Q: What does r2SCAN+rVV10 with HSE06 band edges give for Ni(111) deposited on YOF(0001)?
A: The n-type Schottky barrier is 3.08 eV.

Q: What does r2SCAN+rVV10 give for ScNiBi(110) with a NbRu(101) overlayer?
A: The shortest distance across the interface is 2.57 Å and the potential step due to the interface dipole is 0.96 eV.

Q: What does r2SCAN+rVV10 give for C2/m TaTe2(20-1) on R-3 ScCl3(0001)?
A: The shortest distance across the interface is 3.81 Å and the potential step due to the interface dipole is 0.10 eV.

Q: What does r2SCAN+rVV10 give for P42/mnm CrO2(100) on I4/mmm Ba2PbO4(001) (remark: this method failed a lab check: work of separation)?
A: The work of separation W_sep is 0.79 J/m2.

Q: What does r2SCAN+rVV10 give for MoO3(100) with a SrTl(110) overlayer?
A: The shortest distance across the interface is 2.33 Å and the potential step due to the interface dipole is -3.50 eV.

Q: What does r2SCAN+rVV10 with HSE06 band edges give for TiAl(101) on ZrO2(101) (tetragonal zirconia structure)?
A: The n-type Schottky barrier is 1.33 eV.

Task: estimate the r2SCAN+rVV10 with HSE06 band edges result for I4/mmm Rb2CaH4(001) on P-4m2 InGaSb2(001) [zincblende (100)].
Answer: valence-band edge of Rb2CaH4 above that of InGaSb2 -2.87 eV and conduction-band edge of Rb2CaH4 above that of InGaSb2 1.44 eV

Q: What does r2SCAN with HSE06 band edges give for the ZrN/GaP(100) interface (remark: this method failed a lab check: a barrier's change between two contacts on one III–V crystal; this method failed a lab check: a barrier's change between two nitrides or other such compounds on Si or Ge)?
A: The n-type Schottky barrier is 1.04 eV and the p-type Schottky barrier is 1.20 eV.

Task: estimate the DFT (r2SCAN) result for SiO2/Si(001) rough interface with P substituted for Si (0.84×10¹⁴ per cm²) (remark: another sort of site lies lower; a nearly equal site gives another shift; includes band bending; an idealized interface; this method failed its lab check).
Answer: ΔV_dopant (electron energy, SiO2 − Si) -0.41 eV

Task: estimate the r2SCAN+rVV10 result for PtSb(10-10) with a Co2Al9(101) overlayer.
Answer: work of separation W_sep 2.04 J/m2, shortest distance across the interface 2.39 Å and Φ(Co2Al9) − Φ(PtSb) -0.43 eV

Q: What does hybrid DFT (HSE06) give for substitutional Ga on the Ge site at the GeO2/Ge(001) interface (1.55×10¹⁴ per cm²) (remark: includes band bending; an idealized interface; this method failed its lab check)?
A: The ΔV_dopant (electron energy, GeO2 − Ge) is 0.64 eV.

Task: estimate the r2SCAN+rVV10 with HSE06 band edges result for RuAl(110) deposited on tetragonal zirconia-type HfO2(001).
Answer: n-type Schottky barrier 1.87 eV

Q: What does r2SCAN+rVV10 give for the CuGaSe2(110)/Si(110) interface?
A: The valence-band edge of CuGaSe2 above that of Si is -0.07 eV.

Q: What does r2SCAN+rVV10 with HSE06 band edges give for the SeO2(100)/Ta2O5(100) interface?
A: The valence-band edge of SeO2 above that of Ta2O5 is -1.12 eV and the conduction-band edge of SeO2 above that of Ta2O5 is -0.79 eV.

Task: estimate the r2SCAN with HSE06 band edges result for the YNi5/GaN(000-1) interface (remark: this method failed its lab check).
Answer: n-type Schottky barrier 0.65 eV and p-type Schottky barrier 2.50 eV

Task: estimate the r2SCAN with hybrid band edges result for Zr0.7Mg0.3O1.7 on 4H-SiC (remark: a learned potential made the glass).
Answer: hole tunneling barrier 2.272 eV

Q: What does HSE06+SOC give for the GaAsSb (Sb fraction 0.3125)/ZnSeTe (Te fraction 0.5) heterojunction (substrate: ZnSe0.5Te0.5(110))?
A: The valence-band edge of GaAs0.6875Sb0.3125 above that of ZnSe0.5Te0.5 is 0.754 eV, the calculated band gap Eg of GaAs0.6875Sb0.3125 is 0.603 eV and the calculated band gap Eg of ZnSe0.5Te0.5 is 1.944 eV.

Task: estimate the r2SCAN+rVV10 result for C2/c Nb2O5(100) on Fm-3m Ir(111) (remark: it rests on a soft mode; this method missed its lab check).
Answer: cross-plane DC dielectric constant of the film 39.8

Task: estimate the r2SCAN+rVV10 result for ZnSnP2(110) with a BeTe(110) overlayer.
Answer: ideal work of separation 1.53 J/m2, minimum film–substrate interatomic distance 2.12 Å and interface dipole barrier -0.12 eV

Task: estimate the r2SCAN+rVV10 result for Fm-3m CaF2(111) on monolayer HfSe2 (remark: an idealized interface; this method failed its lab check).
Answer: inverse interfacial capacitance density at fixed ionic positions 8.8 m²/F and added EOT (electronic response only) 3.0 Å

Task: estimate the r2SCAN+rVV10 with HSE06 band edges result for the Bi4Si3O12(100)/4H SiC(11-20) interface.
Answer: valence-band edge of Bi4Si3O12 above that of SiC -1.81 eV

Q: What does r2SCAN+rVV10 with HSE06 band edges give for Cu(001) deposited on AlF3(01−12)?
A: The n-type Schottky barrier is 1.97 eV.

Q: What does r2SCAN+rVV10 give for trigonal Si3N4(10-10) with a SrHfO3(001) overlayer?
A: The work of separation W_sep is 3.56 J/m2, the shortest distance across the interface is 1.66 Å and the potential step due to the interface dipole is -3.12 eV.

Task: estimate the r2SCAN with hybrid band edges result for amorphous La0.6Zr0.4O1.7 on GaN (remark: a learned potential made the glass).
Answer: hole tunneling barrier 0.683 eV

Q: What does DFT (r2SCAN) give for the CaPb3/AlSb(001) interface?
A: The areal energy density of the interface is 0.03 J/m2.

Task: estimate the DFT (r2SCAN) result for crystalline IrZn on amorphous Al2O3 with 4.5 O/nm² between them (remark: a learned potential made the glass).
Answer: vacuum work function of the separated metal slab 5.383 eV and unrelaxed interfacial separation energy per unit area 1.954 J/m2

Task: estimate the r2SCAN with HSE06 band edges result for the TiSi2/O-terminated diamond(111) interface (remark: this method failed its lab check).
Answer: n-type Schottky barrier 3.72 eV and p-type Schottky barrier 1.58 eV

Task: estimate the r2SCAN with hybrid band edges result for Nb0.9B0.1O2.4 on 4H-SiC (remark: a learned potential made the glass).
Answer: hole tunneling barrier 2.306 eV

Q: What does r2SCAN+rVV10 give for KAuO2(011) with a V2O5(001) overlayer?
A: The work of separation W_sep is 0.46 J/m2, the shortest distance across the interface is 2.69 Å and the potential step due to the interface dipole is 2.05 eV.

Q: What does DFT (r2SCAN) give for Ge0.8Mg0.2O1.8 on GaN (remark: a learned potential made the glass)?
A: The density of the dielectric is 3.689 g/cc and the high-frequency dielectric constant of the insulator is 2.677.

Task: estimate the r2SCAN+rVV10 with HSE06 band edges result for F-43m ZnTe(110) on P-1 Mg2V2O7(001).
Answer: valence-band edge of ZnTe above that of Mg2V2O7 3.51 eV and conduction-band edge of ZnTe above that of Mg2V2O7 1.32 eV

Task: estimate the r2SCAN with HSE06 band edges result for the MgB2/β-Ga2O3(100) interface (remark: this method failed its lab check).
Answer: n-type Schottky barrier 0.17 eV and p-type Schottky barrier 4.02 eV